{"compound": "tetragonal PdAuIn₄", "space_group": "P4/mmm, no. 123", "method": "LAK", "DOS within ~0.2 eV of EF [states/eV per atom]": 0.307}
{"compound": "hexagonal Zr₆GeP₂", "space_group": "P6̄2m, no. 189", "method": "BEEF-vdW", "DOS within ~0.2 eV of EF [states/eV per atom]": 0.328}
{"compound": "tetragonal La₂Ni₄Al₃Si", "space_group": "P4̄m2, no. 115", "method": "PBEsol", "DOS within ~0.2 eV of EF [states/eV per atom]": 0.746}
{"compound": "Ge7Si2C", "space_group": "R3m", "system": "at 12 GPa", "method": "PBEsol", "DOS within ~0.2 eV of EF [states/eV per atom]": 0.118}
{"compound": "RuIr2Ge", "space_group": "Fm-3m", "method": "GW (G0W0@PBEsol)", "DOS within ~0.2 eV of EF [states/eV per atom]": 1.848, "spin polarization ratio near the Fermi energy [%]": -33.59}
{"compound": "tetragonal SiPd₂", "space_group": "I4/mmm, no. 139", "system": "+3.38% shear strain between [100] and [001]", "method": "SCAN+rVV10", "DOS within ~0.2 eV of EF [states/eV per atom]": 0.326, "strain energy [meV per atom]": 3.635, "τ [GPa]": 2.491}
{"compound": "trigonal Mo₂TiSe₆", "space_group": "P3̄1m, no. 162", "method": "r²SCAN+rVV10", "DOS within ~0.2 eV of EF [states/eV per atom]": 0.430}
{"compound": "tetragonal ScTiP₂", "space_group": "P4/mmm, no. 123", "method": "HSE06", "DOS within ~0.2 eV of EF [states/eV per atom]": 0.327, "average Fermi velocity [10⁵ m/s]": 7.144}